| Compound | Case | Theory | Remark | Result |
|---|---|---|---|---|
| aqueous-phase In–O bond breaking by the OH⁻ anion in indium silicate modeled by the In(OH)<sub>2</sub>(H<sub>2</sub>O)-OSi(OH)<sub>3</sub> cluster | 3 further explicit waters, etchant at 1 mol/L, hydrolysis | PBE0-D3(BJ)/SMD//B3LYP-D4 | this method missed its lab check; the metal has fewer neighbors than in many solids, so may react far more easily than its film; the metal may hold too few waters; ωB97M-V's barriers on metals are below measured ones; forms with a further bridge, which can be much lower, were left out | Gibbs energy barrier at 25 °C (largest rise from the reactants or any minimum reached first) 19.1 kJ/mol; log10 of the Eyring rate per bond in s⁻¹ (25 °C, 1 mol/L of etchant) 9.5 |
| reaction of the silicon oxynitride model cluster Si(NH<sub>2</sub>)<sub>3</sub>-OSiH<sub>3</sub> with HF in water to break the Si–O bond | 3 further explicit waters, etchant at 1 mol/L, an alternative to the lowest path found, associative path | ωB97M-V/SMD//B3LYP-D4 | this method missed its lab check | Gibbs energy barrier at 25 °C (largest rise from the reactants or any minimum reached first) 77.1 kJ/mol |
| aqueous cleavage of the Si-H bond of Si(OSiH3)3-H (a cluster model of silicon's native oxide) by HO2⁻ (keeping its O-O bond) | 3 further explicit waters, etchant at 1 mol/L, associative path | LC-ωPBE-D3(BJ)/SMD//B3LYP-D4 | this method missed its lab check | Gibbs energy barrier at 25 °C (largest rise from the reactants or any minimum reached first) 51.4 kJ/mol; log10 of the Eyring rate per bond in s⁻¹ (25 °C, 1 mol/L of etchant) 3.8 |
| the aqueous cleavage of the Si-Si bond of Si(SiH3)2(OH)-SiH3 (a cluster model of silicon) by water | 4 further explicit waters, in pure water, an alternative to the lowest path found, associative path | ωB97M-V/C-PCM//B3LYP-D4 | this method missed its lab check | Gibbs energy barrier at 25 °C (largest rise from the reactants or any minimum reached first) 115.6 kJ/mol |
| aqueous cleavage of the Si-Cl bond of Si(OSiH3)2(OH)-Cl (a cluster model of SiO2 with leftover Cl) by acid hydrolysis with H3O⁺ | 3 further explicit waters, etchant at 1 mol/L, associative path | r²SCAN-D4/SMD//B3LYP-D4 | this method missed its lab check; probably too high, as the hydronium must stay beside the bond | Gibbs energy barrier at 25 °C (largest rise from the reactants or any minimum reached first) 65.8 kJ/mol; log10 of the Eyring rate per bond in s⁻¹ (25 °C, 1 mol/L of etchant) 1.3 |
| the aqueous cleavage of the Ge-H bond of Ge(SiH3)(OH)2-H (a cluster model of SiGe) by OH⁻ | 3 further explicit waters, etchant at 1 mol/L, an alternative to the lowest path found, associative path | ωB97M-V/SMD//B3LYP-D4 | this method missed its lab check; ωB97M-V's barriers for Ge and SiGe are far above those from measured etch rates | Gibbs energy barrier at 25 °C (largest rise from the reactants or any minimum reached first) 95.3 kJ/mol |
| reaction in which H<sub>2</sub>O<sub>2</sub> oxidises the Ge–Ge bond of the germanium model fragment GeHF<sub>2</sub>-GeH<sub>3</sub> in an aqueous medium | 3 further explicit waters, etchant at 1 mol/L, multistep oxidation | r²SCAN-D4/SMD//B3LYP-D4 | this method missed its lab check; ωB97M-V's barriers for Ge and SiGe are far above those from measured etch rates | Gibbs energy barrier at 25 °C (largest rise from the reactants or any minimum reached first) 68.7 kJ/mol; log10 of the Eyring rate per bond in s⁻¹ (25 °C, 1 mol/L of etchant) 0.8 |
| aqueous In-N scission with HF<sub>2</sub>⁻ as the etching species (In(OH)<sub>2</sub>(H<sub>2</sub>O)-NHIn(OH)<sub>2</sub>(H<sub>2</sub>O) cluster for InN) | 3 further explicit waters, etchant at 1 mol/L, a path on which the metal first binds the new group | ωB97M-V/SMD//B3LYP-D4 | this method missed its lab check; the metal has fewer neighbors than in many solids, so may react far more easily than its film; the metal may hold too few waters; ωB97M-V's barriers on metals are below measured ones; forms with a further bridge, which can be much lower, were left out | Gibbs energy barrier at 25 °C (largest rise from the reactants or any minimum reached first) 74.4 kJ/mol; log10 of the Eyring rate per bond in s⁻¹ (25 °C, 1 mol/L of etchant) -0.2 |
| the aqueous oxidation of the Si-Ge bond of SiH2(GeH3)-GeH3 (a cluster model of SiGe) by H2O2 | 3 further explicit waters, etchant at 1 mol/L, an alternative to the lowest path found, one-step oxidation | DLPNO-CCSD(T)/CBS//B3LYP-D4 plus ωB97M-V/SMD solvation | this method missed its lab check; ωB97M-V's barriers for Ge and SiGe are far above those from measured etch rates | Gibbs energy barrier at 25 °C (largest rise from the reactants or any minimum reached first) 141.1 kJ/mol |
| aqueous cleavage of the Sb-O bond of Sb(OH)2-OSb(OH)2 (a cluster model of the native oxide of a III-V compound of Sb) by OH⁻ | 3 further explicit waters, etchant at 1 mol/L, associative path | PBE0-D3(BJ)/SMD//B3LYP-D4 | this method missed its lab check | Gibbs energy barrier at 25 °C (largest rise from the reactants or any minimum reached first) 22.2 kJ/mol; log10 of the Eyring rate per bond in s⁻¹ (25 °C, 1 mol/L of etchant) 8.9 |
| aqueous cleavage of the Si-O bond of SiH3-OSiH3 (a cluster model of hydrogen silsesquioxane) by acid hydrolysis with H3O⁺ | 3 further explicit waters, etchant at 1 mol/L, associative path | PBE0-D3(BJ)/SMD//B3LYP-D4 | this method missed its lab check; probably too high, as the hydronium must stay beside the bond | Gibbs energy barrier at 25 °C (largest rise from the reactants or any minimum reached first) 71.5 kJ/mol; log10 of the Eyring rate per bond in s⁻¹ (25 °C, 1 mol/L of etchant) 0.3 |
| acidic Ti–O hydrolysis (cluster: TiF<sub>3</sub>-OTi(OH)<sub>3</sub>, model for: TiO<sub>2</sub>, etchant: aq. H<sub>3</sub>O⁺) | 3 further explicit waters, etchant at 1 mol/L, hydrolysis | ωB97M-V/C-PCM//B3LYP-D4 | this method missed its lab check; probably too high, as the hydronium must stay beside the bond; the metal has fewer neighbors than in many solids, so may react far more easily than its film; the metal may hold too few waters; ωB97M-V's barriers on metals are below measured ones; forms with a further bridge, which can be much lower, were left out | Gibbs energy barrier at 25 °C (largest rise from the reactants or any minimum reached first) 63.7 kJ/mol; log10 of the Eyring rate per bond in s⁻¹ (25 °C, 1 mol/L of etchant) 1.6 |
| Si-Cl bond cleavage in Si(SiH<sub>3</sub>)<sub>3</sub>-Cl (cluster model of halogen-etched Si) by aqueous OH⁻ | 3 further explicit waters, etchant at 1 mol/L, direct path with no adduct | r²SCAN-D4/SMD//B3LYP-D4 | this method missed its lab check; rough, as its top isn't a saddle | Gibbs energy barrier at 25 °C (largest rise from the reactants or any minimum reached first) 41.9 kJ/mol; log10 of the Eyring rate per bond in s⁻¹ (25 °C, 1 mol/L of etchant) 5.5 |
| breaking of the Si–O bond in the SiO<sub>2</sub> model compound Si(OH)<sub>2</sub>F-OSi(OH)<sub>3</sub> by HF combined with ethanoic acid under aqueous conditions | 3 further explicit waters, etchant at 1 mol/L, its parts already together, associative path | r²SCAN-D4/SMD//B3LYP-D4 | this method missed its lab check | Gibbs energy barrier at 25 °C (largest rise from the reactants or any minimum reached first) 33.7 kJ/mol; log10 of the Eyring rate per bond in s⁻¹ (25 °C, 1 mol/L of preassociated etchant) 6.9 |
| aqueous Ge-O scission with OH⁻ as the etching species (Ge(OH)<sub>3</sub>-OGeH<sub>3</sub> cluster for GeO<sub>2</sub>) | 3 further explicit waters, etchant at 1 mol/L, associative path | r²SCAN-D4/SMD//B3LYP-D4 | this method missed its lab check | Gibbs energy barrier at 25 °C (largest rise from the reactants or any minimum reached first) 32.1 kJ/mol; log10 of the Eyring rate per bond in s⁻¹ (25 °C, 1 mol/L of etchant) 7.2 |
| H<sub>2</sub>F<sub>3</sub>⁻-induced rupture of the Si–O linkage of Si(OH)<sub>3</sub>-OH in aqueous medium | 3 further explicit waters, etchant at 1 mol/L, associative path | DLPNO-CCSD(T)/CBS//B3LYP-D4 plus ωB97M-V/SMD solvation | this method missed its lab check | Gibbs energy barrier at 25 °C (largest rise from the reactants or any minimum reached first) 48.3 kJ/mol; log10 of the Eyring rate per bond in s⁻¹ (25 °C, 1 mol/L of etchant) 4.3 |
| the aqueous cleavage of the Si-H bond of Si(AsH2)(SiH3)(OH)-H (a cluster model of silicon with arsenic) by water | 3 further explicit waters, in pure water, associative path | PBE0-D3(BJ)/SMD//B3LYP-D4 | this method missed its lab check | Gibbs energy barrier at 25 °C (largest rise from the reactants or any minimum reached first) 88.7 kJ/mol; log10 of the Eyring rate per bond in s⁻¹ (25 °C, in pure water) -2.7 |
| aqueous cleavage of the Si-Cl bond of Si(OSiH3)(OH)2-Cl (a cluster model of SiO2 with leftover Cl) by HF | 3 further explicit waters, etchant at 1 mol/L, an alternative to the lowest path found, direct path with no adduct | DLPNO-CCSD(T)/CBS//B3LYP-D4 plus ωB97M-V/SMD solvation | this method missed its lab check | Gibbs energy barrier at 25 °C (largest rise from the reactants or any minimum reached first) 57.7 kJ/mol |
| breaking of the Sn-O bond in a cluster model of SnO<sub>2</sub>, Sn(OH)<sub>3</sub>-OSn(OH)<sub>3</sub>, on reaction with HF in the aqueous phase | 2 further explicit waters, etchant at 1 mol/L, a path on which the metal first binds the new group | ωB97M-V/C-PCM//B3LYP-D4 | this method missed its lab check; the metal has fewer neighbors than in many solids, so may react far more easily than its film; the metal may hold too few waters; ωB97M-V's barriers on metals are below measured ones; forms with a further bridge, which can be much lower, were left out | Gibbs energy barrier at 25 °C (largest rise from the reactants or any minimum reached first) 47.5 kJ/mol; log10 of the Eyring rate per bond in s⁻¹ (25 °C, 1 mol/L of etchant) 4.5 |
| aqueous Si-N acid hydrolysis of Si(NH<sub>2</sub>)<sub>2</sub>(OH)-NHSiH<sub>3</sub> (SiN cluster model) with H<sub>3</sub>O⁺ | no further explicit waters, etchant at 1 mol/L, associative path | ωB97M-V/C-PCM//B3LYP-D4 | this method missed its lab check; probably overstates the barrier, as another protonated group would leave first; with so few waters the separated reactants lie too high, so the etchant seems too reactive; ωB97M-V's Si-N barriers are far below those from measured etch rates | Gibbs energy barrier at 25 °C (largest rise from the reactants or any minimum reached first) 119.6 kJ/mol; log10 of the Eyring rate per bond in s⁻¹ (25 °C, 1 mol/L of etchant) -8.2 |
| wet-chemical oxidation of SiGe by aqueous H<sub>2</sub>O<sub>2</sub> as modeled at the Ge-Ge bond of the Ge(GeH<sub>3</sub>)(SiH<sub>3</sub>)(OH)-GeH<sub>3</sub> cluster | 3 further explicit waters, etchant at 1 mol/L, an alternative to the lowest path found, one-step oxidation | PBE0-D3(BJ)/SMD//B3LYP-D4 | this method missed its lab check; ωB97M-V's barriers for Ge and SiGe are far above those from measured etch rates | Gibbs energy barrier at 25 °C (largest rise from the reactants or any minimum reached first) 135.5 kJ/mol |
| the aqueous cleavage of the Si-N bond of Si(NH2)2(OH)-NHSiH3 (a cluster model of silicon nitride) by HF with H3PO4 | 3 further explicit waters, etchant at 1 mol/L, its parts already together, an alternative to the lowest path found, associative path | ωB97M-V/SMD//B3LYP-D4 | this method missed its lab check; ωB97M-V's Si-N barriers are far below those from measured etch rates | Gibbs energy barrier at 25 °C (largest rise from the reactants or any minimum reached first) 65.2 kJ/mol |
| aqueous Mo-O scission with HF<sub>2</sub>⁻ as the etching species (MoO<sub>2</sub>(OH)-OMoO<sub>2</sub>OH cluster for MoO<sub>3</sub>) | 3 further explicit waters, etchant at 1 mol/L, a path on which the metal first binds the new group | ωB97M-V/SMD//B3LYP-D4 | this method missed its lab check; rough, as its top isn't a saddle; the metal has fewer neighbors than in many solids, so may react far more easily than its film; the metal may hold too few waters; ωB97M-V's barriers on metals are below measured ones; forms with a further bridge, which can be much lower, were left out | Gibbs energy barrier at 25 °C (largest rise from the reactants or any minimum reached first) 42.3 kJ/mol; log10 of the Eyring rate per bond in s⁻¹ (25 °C, 1 mol/L of etchant) 5.4 |
| aqueous cleavage of the B-N bond of B(OH)2-NHBH2 (a cluster model of boron nitride) by HF with H3O⁺ | 3 further explicit waters, etchant at 1 mol/L, its parts already together, associative path | ωB97M-V/C-PCM//B3LYP-D4 | this method missed its lab check | Gibbs energy barrier at 25 °C (largest rise from the reactants or any minimum reached first) 63.7 kJ/mol; log10 of the Eyring rate per bond in s⁻¹ (25 °C, 1 mol/L of preassociated etchant) 1.6 |
| the aqueous cleavage of the Si-N bond of Si(OH)2F-NHSiH3 (a cluster model of silicon nitride) by F⁻ | 3 further explicit waters, etchant at 1 mol/L, associative path | r²SCAN-D4/SMD//B3LYP-D4 | this method missed its lab check; ωB97M-V's Si-N barriers are far below those from measured etch rates | Gibbs energy barrier at 25 °C (largest rise from the reactants or any minimum reached first) 45.0 kJ/mol; log10 of the Eyring rate per bond in s⁻¹ (25 °C, 1 mol/L of etchant) 4.9 |
| the aqueous cleavage of the Si-Si bond of SiH(GeH3)2-SiH3 (a cluster model of SiGe) by OH⁻ | 3 further explicit waters, etchant at 1 mol/L, associative path | LC-ωPBE-D3(BJ)/SMD//B3LYP-D4 | this method missed its lab check | Gibbs energy barrier at 25 °C (largest rise from the reactants or any minimum reached first) 82.6 kJ/mol; log10 of the Eyring rate per bond in s⁻¹ (25 °C, 1 mol/L of etchant) -1.7 |
| hydrolytic cleavage of the Si–H bond in SiH(SiH<sub>3</sub>)<sub>2</sub>-H (a cluster representing silicon) in liquid water | 4 further explicit waters, in pure water, associative path | PBE0-D3(BJ)/SMD//B3LYP-D4 | this method missed its lab check | Gibbs energy barrier at 25 °C (largest rise from the reactants or any minimum reached first) 111.8 kJ/mol; log10 of the Eyring rate per bond in s⁻¹ (25 °C, in pure water) -6.8 |
| Si-O scission by HF (aqueous, HSQ cluster model SiH(OH)<sub>2</sub>-OSiH<sub>3</sub>) | 3 further explicit waters, etchant at 1 mol/L, associative path | ωB97M-V/SMD//B3LYP-D4 | this method missed its lab check | Gibbs energy barrier at 25 °C (largest rise from the reactants or any minimum reached first) 53.9 kJ/mol; log10 of the Eyring rate per bond in s⁻¹ (25 °C, 1 mol/L of etchant) 3.3; log10 of the second-order Eyring rate constant per bond in L mol⁻¹ s⁻¹ (25 °C, dilute limit) 3.3 |
| breaking of the boron–oxygen bond of B(OH)<sub>2</sub>–OSi(OH)<sub>3</sub>, a molecular model of borosilicate glass, by solvent water | 3 further explicit waters, in pure water, associative path | ωB97M-V/C-PCM//B3LYP-D4 | this method missed its lab check | Gibbs energy barrier at 25 °C (largest rise from the reactants or any minimum reached first) 59.0 kJ/mol; log10 of the Eyring rate per bond in s⁻¹ (25 °C, in pure water) 2.5 |
| aqueous cleavage of the Si-Ge bond of Si(OSiH3)2(GeH3)-GeH3 (a cluster model of SiGe under its native oxide) by HF | 3 further explicit waters, etchant at 1 mol/L, associative path | LC-ωPBE-D3(BJ)/SMD//B3LYP-D4 | this method missed its lab check; ωB97M-V's barriers for Ge and SiGe are far above those from measured etch rates | Gibbs energy barrier at 25 °C (largest rise from the reactants or any minimum reached first) 76.6 kJ/mol; log10 of the Eyring rate per bond in s⁻¹ (25 °C, 1 mol/L of etchant) -0.6 |
| aqueous Ga-N scission with HF<sub>2</sub>⁻ as the etching species (Ga(OH)<sub>2</sub>(H<sub>2</sub>O)-NHGa(OH)<sub>2</sub>(H<sub>2</sub>O) cluster for GaN) | 3 further explicit waters, etchant at 1 mol/L, a path on which the metal first binds the new group | PBE0-D3(BJ)/SMD//B3LYP-D4 | this method missed its lab check; the metal has fewer neighbors than in many solids, so may react far more easily than its film; the metal may hold too few waters; ωB97M-V's barriers on metals are below measured ones; forms with a further bridge, which can be much lower, were left out | Gibbs energy barrier at 25 °C (largest rise from the reactants or any minimum reached first) 56.1 kJ/mol; log10 of the Eyring rate per bond in s⁻¹ (25 °C, 1 mol/L of etchant) 3.0 |
| aqueous etch step in which H<sub>3</sub>PO<sub>4</sub> cleaves the Si-O bond of Si(OH)<sub>2</sub>-O in the ring cluster Si(OH)<sub>2</sub>O(SiH<sub>2</sub>O)<sub>2</sub> used to model strained SiO<sub>2</sub> | 3 further explicit waters, etchant at 1 mol/L, associative path | LC-ωPBE-D3(BJ)/SMD//B3LYP-D4 | this method missed its lab check | Gibbs energy barrier at 25 °C (largest rise from the reactants or any minimum reached first) 73.6 kJ/mol; log10 of the Eyring rate per bond in s⁻¹ (25 °C, 1 mol/L of etchant) -0.1 |